Calculated properties

Calculations on monoclinic AlKO8V3 (Cm) (temperature: 300) with r2SCAN+U (remark: without scattering by spins) yield a largest principal value of the r2SCAN+U BTE lattice thermal conductivity tensor at room temperature of 9.70 W/m-K, a r2SCAN+U BTE mean phonon thermal conductivity at room temperature neglecting phonon-isotope scattering of 6.01 W/m-K, a BTE-calculated LTC along the a axis at room temperature using r2SCAN+U of 3.86 W/m-K, a b-axis κL at room temperature from the phonon BTE with r2SCAN+U of 9.70 W/m-K and a phonon thermal conductivity in the c direction at room temperature from the BTE with r2SCAN+U force constants of 4.40 W/m-K.

With r2SCAN+U, we obtain for Na9Cu7O8 (Amm2) (temperature: 300) a largest principal value of the r2SCAN+U BTE lattice thermal conductivity tensor at room temperature of 2.98 W/m-K, a r2SCAN+U BTE mean phonon thermal conductivity at room temperature neglecting phonon-isotope scattering of 2.28 W/m-K, a 4-phonon to total scattering rate ratio τ_4ph⁻¹/τ_tot⁻¹ for heat-carrying modes (phonon BTE, r2SCAN+U, 300 K) of 13.6 %, a MFP above which phonons contribute half of κL at room temperature from the Boltzmann transport equation with r²SCAN+U of 22.1 nm, a BTE-calculated LTC along the a axis at room temperature using r2SCAN+U of 2.98 W/m-K and a b-axis κL at room temperature from the phonon BTE with r2SCAN+U of 1.64 W/m-K.

Calculations on orthorhombic CsCuO2 (Cmcm) (temperature: 300) with r2SCAN+U yield a largest principal value of the r2SCAN+U BTE lattice thermal conductivity tensor at room temperature of 11.70 W/m-K, a r2SCAN+U BTE mean phonon thermal conductivity at room temperature neglecting phonon-isotope scattering of 4.76 W/m-K, a 4-phonon to total scattering rate ratio τ_4ph⁻¹/τ_tot⁻¹ for heat-carrying modes (phonon BTE, r2SCAN+U, 300 K) of 18.0 %, a MFP above which phonons contribute half of κL at room temperature from the Boltzmann transport equation with r²SCAN+U of 8.6 nm, a BTE-calculated LTC along the a axis at room temperature using r2SCAN+U of 1.11 W/m-K and a b-axis κL at room temperature from the phonon BTE with r2SCAN+U of 1.18 W/m-K.

Calculations on tetragonal molybdenum(VI) oxide (I4/m) (temperature: 300) with r2SCAN+U yield a largest principal value of the r2SCAN+U BTE lattice thermal conductivity tensor at room temperature of 8.80 W/m-K, a r2SCAN+U BTE mean phonon thermal conductivity at room temperature neglecting phonon-isotope scattering of 4.79 W/m-K, a 4-phonon to total scattering rate ratio τ_4ph⁻¹/τ_tot⁻¹ for heat-carrying modes (phonon BTE, r2SCAN+U, 300 K) of 12.0 %, a MFP above which phonons contribute half of κL at room temperature from the Boltzmann transport equation with r²SCAN+U of 19.6 nm, a BTE-calculated LTC along the a axis at room temperature using r2SCAN+U of 2.71 W/m-K and a b-axis κL at room temperature from the phonon BTE with r2SCAN+U of 2.71 W/m-K.

With r2SCAN+U, we obtain for AlMo(BO3)2 (R-3) (temperature: 300, grain: 20) (remark: without scattering by spins) a largest principal value of the r2SCAN+U BTE lattice thermal conductivity tensor at room temperature of 35.41 W/m-K, a r2SCAN+U BTE mean phonon thermal conductivity at room temperature neglecting phonon-isotope scattering of 34.62 W/m-K, a BTE-calculated LTC along the a axis at room temperature using r2SCAN+U of 35.41 W/m-K, a b-axis κL at room temperature from the phonon BTE with r2SCAN+U of 35.41 W/m-K and a phonon thermal conductivity in the c direction at room temperature from the BTE with r2SCAN+U force constants of 27.04 W/m-K.

With r2SCAN+U, we obtain for tetragonal Mg3NiO4 (P4/mmm) (temperature: 300, grain: 20) (remark: without scattering by spins) a largest principal value of the r2SCAN+U BTE lattice thermal conductivity tensor at room temperature of 36.32 W/m-K, a r2SCAN+U BTE mean phonon thermal conductivity at room temperature neglecting phonon-isotope scattering of 34.94 W/m-K, a BTE-calculated LTC along the a axis at room temperature using r2SCAN+U of 36.32 W/m-K, a b-axis κL at room temperature from the phonon BTE with r2SCAN+U of 36.32 W/m-K and a phonon thermal conductivity in the c direction at room temperature from the BTE with r2SCAN+U force constants of 26.24 W/m-K.

With r2SCAN+U, we obtain for monoclinic sodium cuprate(III) (C2/m) (temperature: 300) a largest principal value of the r2SCAN+U BTE lattice thermal conductivity tensor at room temperature of 41.26 W/m-K, a r2SCAN+U BTE mean phonon thermal conductivity at room temperature neglecting phonon-isotope scattering of 19.19 W/m-K, a 4-phonon to total scattering rate ratio τ_4ph⁻¹/τ_tot⁻¹ for heat-carrying modes (phonon BTE, r2SCAN+U, 300 K) of 13.5 %, a MFP above which phonons contribute half of κL at room temperature from the Boltzmann transport equation with r²SCAN+U of 25.6 nm, a BTE-calculated LTC along the a axis at room temperature using r2SCAN+U of 6.06 W/m-K and a b-axis κL at room temperature from the phonon BTE with r2SCAN+U of 41.26 W/m-K.

Calculations on MgRh2TiO6 (R3) (temperature: 300) with r2SCAN+U yield a largest principal value of the r2SCAN+U BTE lattice thermal conductivity tensor at room temperature of 22.15 W/m-K, a r2SCAN+U BTE mean phonon thermal conductivity at room temperature neglecting phonon-isotope scattering of 19.69 W/m-K, a 4-phonon to total scattering rate ratio τ_4ph⁻¹/τ_tot⁻¹ for heat-carrying modes (phonon BTE, r2SCAN+U, 300 K) of 3.0 %, a MFP above which phonons contribute half of κL at room temperature from the Boltzmann transport equation with r²SCAN+U of 72.9 nm, a BTE-calculated LTC along the a axis at room temperature using r2SCAN+U of 18.31 W/m-K and a b-axis κL at room temperature from the phonon BTE with r2SCAN+U of 18.31 W/m-K.

With r2SCAN+U, we obtain for TlYNi2O7 (Imma) (temperature: 300) a largest principal value of the r2SCAN+U BTE lattice thermal conductivity tensor at room temperature of 4.83 W/m-K, a r2SCAN+U BTE mean phonon thermal conductivity at room temperature neglecting phonon-isotope scattering of 4.23 W/m-K, a 4-phonon to total scattering rate ratio τ_4ph⁻¹/τ_tot⁻¹ for heat-carrying modes (phonon BTE, r2SCAN+U, 300 K) of 13.3 %, a MFP above which phonons contribute half of κL at room temperature from the Boltzmann transport equation with r²SCAN+U of 9.6 nm, a BTE-calculated LTC along the a axis at room temperature using r2SCAN+U of 4.03 W/m-K and a b-axis κL at room temperature from the phonon BTE with r2SCAN+U of 4.83 W/m-K.

With r2SCAN+U, we obtain for CuTiO3 (P1) (temperature: 300) (remark: without scattering by spins) a largest principal value of the r2SCAN+U BTE lattice thermal conductivity tensor at room temperature of 4.56 W/m-K, a r2SCAN+U BTE mean phonon thermal conductivity at room temperature neglecting phonon-isotope scattering of 3.97 W/m-K, a BTE-calculated LTC along the a axis at room temperature using r2SCAN+U of 4.44 W/m-K, a b-axis κL at room temperature from the phonon BTE with r2SCAN+U of 3.98 W/m-K and a phonon thermal conductivity in the c direction at room temperature from the BTE with r2SCAN+U force constants of 4.19 W/m-K.

With r2SCAN+U, we obtain for tetragonal Fe2GaLiO8Rh2 (P43212) (temperature: 300, grain: 50) (remark: without scattering by spins) a largest principal value of the r2SCAN+U BTE lattice thermal conductivity tensor at room temperature of 20.54 W/m-K, a r2SCAN+U BTE mean phonon thermal conductivity at room temperature neglecting phonon-isotope scattering of 20.31 W/m-K, a BTE-calculated LTC along the a axis at room temperature using r2SCAN+U of 20.10 W/m-K, a b-axis κL at room temperature from the phonon BTE with r2SCAN+U of 20.10 W/m-K and a phonon thermal conductivity in the c direction at room temperature from the BTE with r2SCAN+U force constants of 20.54 W/m-K.

With r2SCAN+U, we obtain for rhombohedral MgNiO2 (R-3m) (temperature: 300) (remark: without scattering by spins) a largest principal value of the r2SCAN+U BTE lattice thermal conductivity tensor at room temperature of 26.85 W/m-K, a r2SCAN+U BTE mean phonon thermal conductivity at room temperature neglecting phonon-isotope scattering of 26.71 W/m-K, a BTE-calculated LTC along the a axis at room temperature using r2SCAN+U of 26.85 W/m-K, a b-axis κL at room temperature from the phonon BTE with r2SCAN+U of 26.85 W/m-K and a phonon thermal conductivity in the c direction at room temperature from the BTE with r2SCAN+U force constants of 21.84 W/m-K.

Calculations on infinite-layer CaCuO2 (temperature: 300) with r2SCAN+U (remark: without scattering by spins) yield a largest principal value of the r2SCAN+U BTE lattice thermal conductivity tensor at room temperature of 11.25 W/m-K, a r2SCAN+U BTE mean phonon thermal conductivity at room temperature neglecting phonon-isotope scattering of 10.17 W/m-K, a BTE-calculated LTC along the a axis at room temperature using r2SCAN+U of 11.25 W/m-K, a b-axis κL at room temperature from the phonon BTE with r2SCAN+U of 11.25 W/m-K and a phonon thermal conductivity in the c direction at room temperature from the BTE with r2SCAN+U force constants of 7.59 W/m-K.

Calculations on tetragonal CsCuO (I4/mmm) (temperature: 300) with r2SCAN+U yield a largest principal value of the r2SCAN+U BTE lattice thermal conductivity tensor at room temperature of 1.34 W/m-K, a r2SCAN+U BTE mean phonon thermal conductivity at room temperature neglecting phonon-isotope scattering of 1.23 W/m-K, a 4-phonon to total scattering rate ratio τ_4ph⁻¹/τ_tot⁻¹ for heat-carrying modes (phonon BTE, r2SCAN+U, 300 K) of 14.0 %, a MFP above which phonons contribute half of κL at room temperature from the Boltzmann transport equation with r²SCAN+U of 13.1 nm, a BTE-calculated LTC along the a axis at room temperature using r2SCAN+U of 1.18 W/m-K and a b-axis κL at room temperature from the phonon BTE with r2SCAN+U of 1.18 W/m-K.

With r2SCAN+U, we obtain for rhombohedral NiO6PtRh2 (R3) (temperature: 300) (remark: without scattering by spins) a largest principal value of the r2SCAN+U BTE lattice thermal conductivity tensor at room temperature of 37.35 W/m-K, a r2SCAN+U BTE mean phonon thermal conductivity at room temperature neglecting phonon-isotope scattering of 37.10 W/m-K, a BTE-calculated LTC along the a axis at room temperature using r2SCAN+U of 37.35 W/m-K, a b-axis κL at room temperature from the phonon BTE with r2SCAN+U of 37.35 W/m-K and a phonon thermal conductivity in the c direction at room temperature from the BTE with r2SCAN+U force constants of 35.22 W/m-K.

With r2SCAN+U, we obtain for rhombohedral F6MgMn (R-3) (temperature: 300) (remark: without scattering by spins) a largest principal value of the r2SCAN+U BTE lattice thermal conductivity tensor at room temperature of 10.39 W/m-K, a r2SCAN+U BTE mean phonon thermal conductivity at room temperature neglecting phonon-isotope scattering of 8.51 W/m-K, a BTE-calculated LTC along the a axis at room temperature using r2SCAN+U of 7.55 W/m-K, a b-axis κL at room temperature from the phonon BTE with r2SCAN+U of 7.55 W/m-K and a phonon thermal conductivity in the c direction at room temperature from the BTE with r2SCAN+U force constants of 10.39 W/m-K.

With r2SCAN+U, we obtain for manganese aluminate spinel (Fd-3m) (temperature: 300) (remark: without scattering by spins) a largest principal value of the r2SCAN+U BTE lattice thermal conductivity tensor at room temperature of 18.80 W/m-K, a r2SCAN+U BTE mean phonon thermal conductivity at room temperature neglecting phonon-isotope scattering of 18.81 W/m-K, a BTE-calculated LTC along the a axis at room temperature using r2SCAN+U of 18.80 W/m-K, a b-axis κL at room temperature from the phonon BTE with r2SCAN+U of 18.80 W/m-K and a phonon thermal conductivity in the c direction at room temperature from the BTE with r2SCAN+U force constants of 18.80 W/m-K.

Calculations on orthorhombic Cu2O4Sr (Fmmm) (temperature: 300) with r2SCAN+U yield a largest principal value of the r2SCAN+U BTE lattice thermal conductivity tensor at room temperature of 30.86 W/m-K, a r2SCAN+U BTE mean phonon thermal conductivity at room temperature neglecting phonon-isotope scattering of 14.14 W/m-K, a 4-phonon to total scattering rate ratio τ_4ph⁻¹/τ_tot⁻¹ for heat-carrying modes (phonon BTE, r2SCAN+U, 300 K) of 8.2 %, a MFP above which phonons contribute half of κL at room temperature from the Boltzmann transport equation with r²SCAN+U of 20.6 nm, a BTE-calculated LTC along the a axis at room temperature using r2SCAN+U of 30.86 W/m-K and a b-axis κL at room temperature from the phonon BTE with r2SCAN+U of 4.89 W/m-K.

With r2SCAN+U, we obtain for KCuO2 (Cmcm) (temperature: 300) a largest principal value of the r2SCAN+U BTE lattice thermal conductivity tensor at room temperature of 13.25 W/m-K, a r2SCAN+U BTE mean phonon thermal conductivity at room temperature neglecting phonon-isotope scattering of 6.31 W/m-K, a 4-phonon to total scattering rate ratio τ_4ph⁻¹/τ_tot⁻¹ for heat-carrying modes (phonon BTE, r2SCAN+U, 300 K) of 15.3 %, a MFP above which phonons contribute half of κL at room temperature from the Boltzmann transport equation with r²SCAN+U of 8.2 nm, a BTE-calculated LTC along the a axis at room temperature using r2SCAN+U of 2.06 W/m-K and a b-axis κL at room temperature from the phonon BTE with r2SCAN+U of 3.36 W/m-K.